Computed values

PET-OMAD-S (machine-learned potential) predicts that AlGaNAs (Pmm2) (Pmm2 ordering, 67% unlike pairs) has an energy relative to the Pmm2 order with 44% unlike pairs of -2.701 meV/atom.